{"compound": "ordered GeTe0.25Se1.75", "space_group": "P3m1", "method": "GGA-PBEsol", "remark": "doubtful: the cell and its end members may not have kept one structure", "formation energy referenced to the P-3m1 phases of GeTe2 and GeSe2 [meV/atom]": 14.18}